hybrid DFT (HSE06) run on I_Se point defect in suspended monolayer 2H-MoSe₂ (remark: not checked against measurements) finished: E_form of the neutral defect relative to elemental solid I and solid Se = 2.04 eV